Simulation summary

Formula  Space group  Method  Result
NaCaBrCl₂  P2₁/m, #11  r2SCAN+rVV10  electron effective mass at 6° from [101̄] 0.42 m_0; electron effective mass along the b axis 0.46 m_0; electron effective mass at 15° from [101] 0.48 m_0
HfTaAg  P4/nmm, #129  DFT-r2SCAN  formation energy -0.05 eV/atom
C₁₄H₆Br₂O₂  P1̄, #2  r2SCAN+rVV10  number of 4p electrons per bromine atom in filled states 5.0; normalized first moment of the occupied Br 4p projected density of states about the VBM -2.38 eV
ordered In₀.₅Ga₀.₅  Pmmm, #47  DFT-r2SCAN  interband part of Im ε(ω) at a photon energy of 3 eV 4.8; interband part of Im ε(ω) at a photon energy of 5 eV 0.98